Computed values

| compound | space group | system | method | remark | result |
|---|---|---|---|---|---|
| FePtCu2 | P4mm | (110) surface, 9.5 Å film | v2-sregTM | - | work function 4.90 eV |
| Mo2W3Ta3 | P-1, No. 2 | neutral Mo-on-Ta antisite (MoTa) (next to 8 W), 32 atoms per supercell, pure elements as reference | BEEF-vdW | doubtful: it includes the strain energy of another functional's geometry | formation energy 0.10 eV |
| Al2Ga2PAs3 | Cm, No. 8 | neutral Ga vacancy (VGa) (site 3 of 3), cell size N_atoms = 32 | hybrid DFT (HSE06) | doubtful: the moment doesn't fit the electron count, so bands are partly filled on this k-mesh | computed widest gap near the Fermi level 1.185 eV; computed gap between filled and empty levels 0.000 eV; net spin moment of the cell 2 μB; largest spin moment on one atom 0.405 μB |
| beta-Si3N4 | P6_3/m, No. 176 | Nb-on-Si substitution (NbSi), with 16.7% niobium | DFT (r2SCAN) | - | lattice constant a 7.848 Å; lattice constant c 2.921 Å; mean distance from the doped site to its 4 nearest neighbours 1.974 Å; change in volume per atom 8.274 % |
| NpO2F2 | R-3m, No. 166 | isolated sheet, 2L | HSE06+D3(BJ) | - | electron affinity 6.06 eV |
| Sn2FeSr3O9 | P-3m1, No. 164 | - | PBEsol+SOC | - | magnetic moment 0.26 μB/atom |
| KScO2 | P63/mmc | (11-20) surface, 6.4 Å film | SG4 | - | ionization potential 3.36 eV |
| BiPt28Si41 | P-6, No. 174 | - | DFT (r2SCAN) | - | density of states within about 0.4 eV of the Fermi level 0.268 states/eV per atom |
| orthorhombic Ba2SiO4 | Pnma | Sb substituting for Si, 1 in 4 | hybrid DFT (HSE06) | doubtful | computed widest gap near the Fermi level 1.821 eV |
| Al3RhRu2(10-10) | P-3m1, No. 164 | 14.6 Å thick film | DFT (r2SCAN) | - | surface energy 2.84 J/m2 |
| PdRaO3 | P6_3mc, No. 186 | - | hybrid DFT (HSE06) | - | computed widest gap near the Fermi level 3.191 eV; computed gap between filled and empty levels 3.191 eV |
| In4HgAs4Se | R3m, No. 160 | - | DFT (r2SCAN) | - | lattice constant a 4.327 Å; lattice constant c 53.14 Å; density 6.006 g/cm³; mean distance to the nearest neighbour 2.623 Å; shortest distance between two atoms 2.569 Å |
| MgCdGe2P4 | I-4 | - | HISS | - | computed widest gap near the Fermi level 2.410 eV; computed gap between filled and empty levels 2.410 eV |
| Sn3Ge8Si3 | P1, No. 1 | In-on-Si substitution (InSi) (next to 4 Ge), on 1 of 6 sublattice sites | r2SCAN+SOC | doubtful: it includes the strain energy of another functional's geometry | substitution energy 0.07 eV |
| Ga4CoRu3La2 | P-4m2, No. 115 | neutral La self-interstitial (La_i), cell size N_atoms = 30 | DFT (r2SCAN) | doubtful: two programs disagree under PBEsol | largest spin moment on one atom 1.629 μB |
| CoCuAl2 | Cmme | - | DFT-PBEsol | - | density of states within about 0.4 eV of the Fermi level 0.161 states/eV per atom; shear modulus (Hill average) 93.55 GPa; Young's modulus (Hill average) 234.9 GPa; Poisson's ratio (Hill average) 0.256; longitudinal speed of sound in a polycrystal 6.867 km/s; transverse speed of sound in a polycrystal 3.934 km/s |